Simulation summary

formula & case & method & Bader charge of V (ground state) [e] \\
\hline
α-cristobalite SiO$_2$(101) surface with 4.9 single silanol groups per nm² & V atom (bonded to O and 3 Cl, and to O of the surface) of intact adsorbed VOCl3, at a coverage of 0.61/nm² & r2SCAN on r2SCAN+rVV10 geometries & 2.03 \\